Calculated properties

crystal, space group, system, method, remark, result
PbSc3C, "P4/mmm, no. 123", "N-on-C substitution (N_C), under -1.5% of biaxial strain in the (001) plane (on the ordered crystal's own axes), 12.5% N", DFT-PBEsol, -, DOS within ~0.4 eV of E_F 0.489 states/eV per atom
Ti6HfN7, "I4/mmm, no. 139", -, r2SCAN+rVV10, -, DOS within ~0.4 eV of E_F 0.408 states/eV per atom
GaCuBaP2, "I-4m2, no. 119", "neutral Ga vacancy (V_Ga), 25-atom cell", DFT-PBE, doubtful, DOS within ~0.4 eV of E_F 0.354 states/eV per atom
hafnium ditelluride, "P-3m1, no. 164", "In-on-Hf substitution (In_Hf), 1 in 9", DFT-PBE, -, DOS within ~0.4 eV of E_F 0.300 states/eV per atom
AlNaSi, "P4/nmm, no. 129", -, optB86b-vdW, -, DOS within ~0.4 eV of E_F 0.140 states/eV per atom
Mo2WNbSe8, "P3m1, no. 156", "Al-on-Mo substitution (Al_Mo) (site 2 of 2), 25% Al", PBE+D3(BJ), -, DOS within ~0.4 eV of E_F 0.284 states/eV per atom
Si8Ge7C, Pm, -, DFT-r2SCAN, -, DOS within ~0.4 eV of E_F 0.063 states/eV per atom
platinum, "Fm-3m, no. 225", -, DFT-PBE, doubtful, DOS within ~0.4 eV of E_F 1.556 states/eV per atom
face-centered cubic aluminum, -, "In at a substitutional site (In_Al), 3.7% In", DFT-PBE, -, DOS within ~0.4 eV of E_F 0.421 states/eV per atom
RhCo2Ni, Pmm2, -, AM05, -, DOS within ~0.4 eV of E_F 1.178 states/eV per atom; spin polarization around the Fermi energy -39.86 %; max. atomic spin moment m_s 1.835 μ_B
Al3CuPt, "P3m1, no. 156", "neutral Cu-on-Al antisite (Cu_Al) (next to 3 Cu and 3 Pt), 30-atom cell", DFT (LDA), -, DOS within ~0.4 eV of E_F 0.212 states/eV per atom
BaSiGe, I41md, -, optB88-vdW, -, DOS within ~0.4 eV of E_F 0.345 states/eV per atom
Zr6CN3, "R3, no. 146", "F-on-N substitution (F_N) (site 3 of 3), 1 in 9", DFT-PBE, -, DOS within ~0.4 eV of E_F 0.513 states/eV per atom
AlCo8NbTi2, "Pmm2, no. 25", "Ni-on-Co substitution (Ni_Co) (site 2 of 4), 1 in 16", DFT-PBEsol, -, DOS within ~0.4 eV of E_F 1.316 states/eV per atom; M_tot per cell 0.015 μ_B; max. atomic spin moment m_s 0.002 μ_B
PdSb2, Pa-3, -, WC, -, DOS within ~0.4 eV of E_F 0.338 states/eV per atom
Si2CGe, "Cm, no. 8", -, GFN1-xTB (tight binding), -, DOS within ~0.4 eV of E_F 0.059 states/eV per atom